Computed values

- Sc2RuZn4 in P4/nmm, Y substituting for Sc (10-fold site), 1 in 8: PBEsol+DMFT largest long-lived d-shell local moment in the paramagnetic state 0.036 μ_B, maximum instantaneous local moment of a d shell 1.378 μ_B
- Co4Pt in I4/m: GGA-PBEsol bulk modulus B 244 GPa
- tetragonal PtNiCu₂ in I4/mmm: r2SCAN+rVV10 average DOS within approximately ±0.4 eV of the Fermi level 1.240 states/eV per atom
- tetragonal Ti₄CoCu₃ in I4mm, (1 0 0) face, 10.7 Å thin film: HSE electron work function 4.22 eV
- monoclinic CdZnGeO₄ in Cm, neutral Fᵢ center, 28 atoms per supercell, pure elements as reference: GAM (remark: doubtful: it includes the strain energy of another functional's geometry) E_f -0.33 eV
- Ag₂CrO₂, (101̄0) thin film, about 10 Å thick, with copper in place of the outermost silver: GGA-PBEsol electron work function 4.42 eV
- Pd2CuAl in I4/mmm: PET-MAD-S 1.6 (machine-learned potential) bulk modulus B 146 GPa
- monoclinic RbNaMgO₂ in C2/c: SevenNet-l3i5 (machine-learned potential) enthalpy of formation -1.74 eV/atom
- TlSe-type TlS, Zn_Tl center (4-fold site), on 1 of 16 sublattice sites: GGA-PBEsol ΔE_sub -0.64 eV
- cubic TiCo₄Cu in F4̄3m, neutral Ti_Cu center, 24 atoms per supercell, pure elements as reference: LDA (remark: doubtful: it includes the strain energy of another functional's geometry) E_f -1.87 eV
- monoclinic TaPt₂Se₃Te₃ in Cm, (0 1 0) face, 7.7 Å thin film: SOGGA (remark: doubtful: it includes the strain energy of another functional's geometry) surface energy per unit area 0.59 J m-2
- orthorhombic In₂GaAl₄P₇ in Imm2, Pb_In center, on 1 of 4 sublattice sites: r²SCAN ΔE_sub 1.88 eV